Simulation summary

CH₂CH₂OH on Mo(110) in the presence of preadsorbed Cp (2.3 × 10¹⁴ cm⁻²), 1.75 nm² cell by rev-vdW-DF2 => shortest adsorbate-to-substrate C–Mo bond distance 2.37 Å, shortest adsorbate-to-substrate H–Mo bond distance 2.12 Å, shortest adsorbate-to-substrate O–Mo bond distance 2.32 Å, length of the longest C-H bond within the adsorbed species 1.14 Å, intra-adsorbate C–C bond length 1.51 Å, length of the C–O bond in the adsorbed state 1.46 Å